Q: What does DFT-HSE06 give for margarosanite (Ca2PbSi3O9)?
A: The largest principal value of the lattice thermal conductivity tensor at room temperature (HSE06) is 2.19 W m-1 K-1.

Q: What does DFT-HSE06 give for wurtsalt ZnZrN2?
A: The largest principal value of the lattice thermal conductivity tensor at room temperature (HSE06) is 9.47 W m-1 K-1.

Task: estimate the DFT-HSE06 result for Al4SiO8 in C2/m.
Answer: largest principal value of the lattice thermal conductivity tensor at room temperature (HSE06) 42.67 W m-1 K-1

Q: What does DFT-HSE06 give for CaAl2O4 in P21/m?
A: The largest principal value of the lattice thermal conductivity tensor at room temperature (HSE06) is 20.89 W m-1 K-1.

Q: What does DFT-HSE06 give for Al4GeO8 in C2/m, monoclinic (temperature: 300)?
A: The largest principal value of the lattice thermal conductivity tensor at room temperature (HSE06) is 40.71 W m-1 K-1, the direction-averaged LTC in the isotopically pure limit at room temperature (phonon BTE at the HSE06 level) is 26.86 W m-1 K-1, the 4-phonon scattering normalised by total scattering for heat-transporting modes at room temperature (phonon Boltzmann equation, HSE06 hybrid DFT) is 2.7 %, the phonon mean free path at 50% cumulative lattice thermal conductivity at room temperature (BTE, HSE06) is 50.3 nm, the HSE06 lattice thermal conductivity in the a direction at room temperature from the phonon BTE is 16.07 W m-1 K-1 and the bb component of the lattice thermal conductivity tensor at room temperature (BTE with HSE06 force constants) is 40.71 W m-1 K-1.

Task: estimate the DFT-HSE06 result for Ag2ZnSiO4 in Pc, monoclinic.
Answer: largest principal value of the lattice thermal conductivity tensor at room temperature (HSE06) 1.06 W m-1 K-1

Q: What does DFT-HSE06 give for alpha-thorium silicate?
A: The largest principal value of the lattice thermal conductivity tensor at room temperature (HSE06) is 18.71 W m-1 K-1.

Q: What does DFT-HSE06 give for Al4TiO8 in C2/m?
A: The largest principal value of the lattice thermal conductivity tensor at room temperature (HSE06) is 30.69 W m-1 K-1.